Computed values

[r²SCAN] LiRhInAl (space group F-43m): ΔE_f = -0.57 eV per atom
[r²SCAN] Heusler Fe2VGa: ΔE_f = -0.16 eV per atom
[r2SCAN+rVV10] Be10P2Se7 (space group P42/nmc): ΔE_f = -0.78 eV per atom
[r2SCAN+rVV10] CsRbI3 (space group Cm): ΔE_f = -1.34 eV per atom
[r²SCAN] ferrous fluoride (FeF2) (space group Pbca): ΔE_f = -2.34 eV per atom [measured: FeF2 (rutile, P42/mnm): formation enthalpy -168 kcal/mol]
[r2SCAN+D4] sanmartinite (zinc tungstate): ΔE_f = -2.17 eV per atom [measured: formation enthalpy -294.6 kcal/mol (sanmartinite, 298 K)]
[r²SCAN] sodium calcium orthosilicate (Na2CaSiO4) (space group I-4): ΔE_f = -2.67 eV per atom
[r2SCAN+rVV10] BSCl (space group P21/c): ΔE_f = -0.75 eV per atom
[r²SCAN] Nb8C7 (space group P4332): ΔE_f = -0.69 eV per atom
[HSE06] Bi2Si2O7 (space group C2/m): ΔE_f = -2.10 eV per atom
[r2SCAN+D4] GeCN2 (space group R-3m): ΔE_f = 0.35 eV per atom
[HSE06] YSbSiO6 (space group P312): ΔE_f = -2.57 eV per atom